Simulation summary

- amorphous InGaZnO4 (cooled at 3 K/ps), Ga atom (bonded to 5 O; 3.55 Å from the defect) at interstitial H (charge -1; as H on metal; nearest metals In at 1.8 Å, Zn at 1.9 Å, Zn at 2.1 Å, Zn at 2.3 Å and In at 3.2 Å): r2SCAN meta-GGA (remark: such values missed their lab check; a learned potential made the glass; usually not the lowest form at this charge; includes a lasting rearrangement of the glass) C_Q(⁷¹Ga) 12.6 MHz, asymmetry ηQ of the quadrupole coupling tensor 0.51